DFT results

Within RPBE//rev-vdW-DF2, the CH2CH* → CH2C* + H* step on the Si-terminated PtSi(011) slab (axes b < a < c) (remark: not checked against measurements; the surface itself rearranges) is found to have a reaction energy (each species adsorbed separately) of 0.75 eV.

the bond scission of adsorbed RuH(PF2)2(PF3) that gives Ru(PF2)2(PF3)* and H* on ruthenium (0001) was studied in r2SCAN+rVV10//rev-vdW-DF2 (remark: this method puts whole depositions too far uphill; a ligand is bound by another atom than usual), where its reaction energy (each species adsorbed separately) equals -0.37 eV.